According to harmonic transition-state theory on optB88-vdW//rev-vdW-DF2, Mo(C₆H₆)₂(ads) → Mo(C₆H₆)(ads) + C₆H₆(ads) on Si-terminated MoSi₂(112) (tetragonal phase) precovered with 6.1×10¹⁴ Cl atoms/cm² (1.65 nm² surface supercell) (remark: the same calculation in rev-vdW-DF2 missed its lab check on clean surfaces' barriers; the barrier may be too high, as the path starts above the reactants' lowest state; the surface itself rearranges; the layer rearranges into a higher form than its reference, and a lower one may exist; the search may have missed a lower arrangement of the layer; may include a further rebuilding of the surface; only an estimate, as no saddle converged; may be too fast, as any rise to the separated fragments isn't counted) has a log10 of the reaction probability per collision from the gas (300 °C, if the layer doesn't block it) of -13.5.

According to RPBE//r2SCAN+rVV10, the reaction Ba* + 2 F* + 2 HI(g) → Ba vacancy + BaI2(g) + 2 HF(g) at a top Ba atom (originally bonded to 7 F) on BaF2(111) (1.48 nm² cell) (remark: r2SCAN+rVV10 missed its lab check on which materials etch) has an overall reaction energy per atom removed of 3.79 eV.

According to r2SCAN with a full core hole, an O atom (neighbours In at 2.12 Å (which has 5 O), In at 2.15 Å (5 O), In at 2.18 Å (6 O), In at 2.36 Å (6 O)) in amorphous mixed oxide of indium, gallium and zinc in the atomic proportions 3:1:1 (melt-quench model no. 5, without defects, 1 eV smearing, energy calibration from the experimental ZnO peak position) (remark: not checked against measurements; a learned potential made the glass) has a peak cross-section of the O K-edge absorption (1st of 3 peaks) of 1.19 Mb, a peak cross-section of the O K-edge absorption (2nd of 3 peaks) of 0.72 Mb and a peak cross-section of the O K-edge absorption (3rd of 3 peaks) of 0.37 Mb.

According to r2SCAN molecular dynamics, a knocked-on oxygen atom in disilicon dinitride oxide (Si2N2O-type structure (a > b > c), 2 Si neighbours, 200 atoms, 0 K, knock-on launched ≈3° from [001], 79° off the nearest bonded-neighbour direction, 0.2 Å impact parameter with the O atom 4.8 Å ahead, single 17.2 eV recoil) (remark: may be off, as a trajectory didn't conserve energy well) has a potential energy over the perfect crystal's (at 314.87 fs) of 11.25 eV.

According to ωB97M-V/SMD//B3LYP-D4, the aqueous cleavage of the Mo-O bond of MoO2(OH)-OMoO2OH (a cluster model of MoO3) by HF (6 further explicit waters, etchant at 1 mol/L, a path on which the metal first binds the new group) (remark: this method missed its lab check; the metal has fewer neighbors than in many solids, so may react far more easily than its film; the metal may hold too few waters; ωB97M-V's barriers on metals are below measured ones; forms with a further bridge, which can be much lower, were left out) has a gas-phase electronic part of the Gibbs energy barrier at 25 °C of 15.0 kJ/mol, a continuum solvation part of the Gibbs energy barrier at 25 °C of 41.0 kJ/mol, a zero-point part of the Gibbs energy barrier at 25 °C of -6.2 kJ/mol, a thermal enthalpy part of the Gibbs energy barrier at 25 °C of -3.1 kJ/mol and an entropic (-TΔS) part of the Gibbs energy barrier at 25 °C of 4.4 kJ/mol.

At the r2SCAN+rVV10 level, the reaction Si-O + NH3 → Si-NH2 + H-O of one molecule with one Si-O bond in TiSi₂O₆ in non-crystalline form (product of attack on a representative 1.61 Å Si–O bond, attacked Si initially coordinated by 4 O, leaving O by 2 Si at 134° to that bond) (remark: a learned potential made the glass; other bonds change too; the attacked bond doesn't fully break) shows a Bader charge of the attacked Si of 3.21 e, a Bader charge of the leaving O of -1.51 e, a Bader charge of the molecule's N of -1.56 e and a Bader charge of the transferred H of 0.68 e.

At the r2SCAN level, an extra silver atom in CH₂-bridged organosilicate glass (SiCOH) with a CH₂ bridge fraction of 0.25 (mean over the most stable site of each cell) (remark: not checked against measurements; the glass is a bond-switching model) shows a transition level above valence band (+1/0) of 3.15 eV and a transition level above valence band (0/-1) of 3.37 eV.

At the r2SCAN+rVV10 level, the band of the antisymmetric Si-O stretch of O bonded to two Si (the higher in wavenumber of 2 such; one mode per cell) at the reacting site after the step O-H* + O-Si(nPr)Cl2* → (O)2Si(nPr)Cl* + HCl (earlier: Si(nPr)Cl3 binds at O-H and loses Cl as HCl) on SiO₂ (amorphous, surface OH: 4.1 nm⁻²) (1.5 nm² supercell) (remark: such values missed their lab check in r2SCAN+rVV10; one small patch, and a learned potential made the glass; the product may have lower forms) shows a harmonic wavenumber of 1053 cm-1 and a harmonic wavenumber with D in place of H of 1060 cm-1.